Simulation summary

Crystal  System  Functional  Remark  Binding energy (positive if bound) relative to interstitial F 6.4 Å into the InP (Fermi level at the VBM of In0.5Ga0.5As) [eV]
V_P + F near the interface of In$_{0.5}$Ga$_{0.5}$As strained to the in-plane lattice of InP(001)  2.3 Å from interface 1 on the InP side  r²SCAN  one site in one model; not checked against measurements  1.56